{"formula": "Mn at the coincidence interface of Cu(111) with bcc Ta(110)", "case": "one solute atom per 0.78 nm², matched at 14:10 surface cells, rotated by 10.2°, Ta strained by 3.1% and -2.7%", "xc": "r²SCAN", "remark": "not checked against measurements; an idealized interface, with no sites tried inside the Ta", "lowest segregation energy, referenced to a substitutional site in bulk Cu (negative values favour segregation) [eV]": -0.10}
{"formula": "silicon at the Σ5 (210)[001] symmetric tilt grain boundary in fcc copper", "case": "Cu substitutional site, 1.7 Å off the boundary plane, 1 solute/0.86 nm²", "xc": "r²SCAN", "remark": "this method missed its lab check", "segregation energy relative to a substitutional site in bulk Cu (negative = favorable segregation) [eV]": 0.01}
{"formula": "Ti at the coincidence interface of Cu(111) with Ta-terminated WC-type TaN(0001)", "case": "substituting on the most compressed Cu site, one solute atom per 0.66 nm², matched at 4:3 surface cells, rotated by 30°, TaN strained by -0.6% and -0.6%", "xc": "r²SCAN", "remark": "not checked against measurements; an idealized interface, with no sites tried inside the TaN", "segregation energy relative to a substitutional site in bulk Cu (negative = favorable segregation) [eV]": -0.16}
{"formula": "ruthenium at the coincidence-lattice interface of copper (111) with the aluminum-terminated (0001) face of α-phase Al2O3", "case": "substitutional on Cu (1.6 Å from the interface plane, one solute per 0.72 nm²), 13:4 commensurate cells, misorientation 13.9°, Al2O3 strains -4.2% and -4.2%", "xc": "r²SCAN", "remark": "not checked against measurements; an idealized interface, with no sites tried inside the Al2O3; the cell's two interfaces act on each other across the thin layer", "segregation energy relative to a substitutional site in bulk Cu (negative = favorable segregation) [eV]": 0.09}
{"formula": "interfacial Mg in the Cu(111)/Si3N4(0001) coincidence interface (beta polymorph of Si3N4)", "case": "most compressed Cu site, solute density 1/0.50 nm⁻², coincidence cell 9:1, twist 0°, ε(Si3N4) = -0.3%, -0.3%", "xc": "r²SCAN", "remark": "not checked against measurements; an idealized interface, with no sites tried inside the Si3N4", "segregation energy relative to a substitutional site in bulk Cu (negative = favorable segregation) [eV]": 0.12}
{"formula": "Hf impurity at the coincidence interface of (111)-oriented Cu and (0001)-oriented Ru", "case": "0.72 nm² of interface per solute atom, supercell with 13:12 surface cells, rotation angle 16.1°, in-plane strains in Ru of -2.7% and -2.7%", "xc": "r²SCAN", "remark": "not checked against measurements; an idealized interface, with no sites tried inside the Ru", "lowest segregation energy, referenced to a substitutional site in bulk Cu (negative values favour segregation) [eV]": -0.99}
{"formula": "Sn at the coincidence interface of Cu(111) with Ta-terminated trigonal Ta2N(0001)", "case": "one solute atom per 0.72 nm², matched at 13:9 surface cells, rotated by 13.9°, Ta2N strained by -1.2% and -1.2%", "xc": "r²SCAN", "remark": "not checked against measurements; an idealized interface, with no sites tried inside the Ta2N", "lowest segregation energy, referenced to a substitutional site in bulk Cu (negative values favour segregation) [eV]": -0.26}
{"formula": "Zn at the coincidence interface of Cu(111) with Si-terminated 3C-SiC(111)", "case": "substituting on the most compressed Cu site, one solute atom per 0.72 nm², matched at 13:9 surface cells, rotated by 13.9°, SiC strained by -1.4% and -1.4%", "xc": "r²SCAN", "remark": "not checked against measurements; an idealized interface, with no sites tried inside the SiC", "segregation energy relative to a substitutional site in bulk Cu (negative = favorable segregation) [eV]": 0.02}
{"formula": "Ru at the coincidence-site interface formed by Cu(111) and wurtzite-type AlN(000-1) with N termination", "case": "lowest-energy interstitial site, 1 solute per 0.72 nm², 13:9 surface-cell coincidence, twist 13.9°, AlN strain -2.2% and -2.2%", "xc": "r²SCAN", "remark": "not checked against measurements; an idealized interface, with no sites tried inside the AlN", "segregation energy relative to a substitutional site in bulk Cu (negative = favorable segregation) [eV]": 0.59}
{"formula": "Cl at the CSL interface of Cu(111) with two graphene layers", "case": "substituting on the most open Cu site, one solute atom per 0.66 nm², matched at 12:13 surface cells, rotated by 16.1°, graphene strained by -1.5% and -1.5%", "xc": "r²SCAN+rVV10", "remark": "not checked against measurements; an idealized interface, with no sites tried inside the graphene", "segregation energy relative to a substitutional site in bulk Cu (negative = favorable segregation) [eV]": -2.35}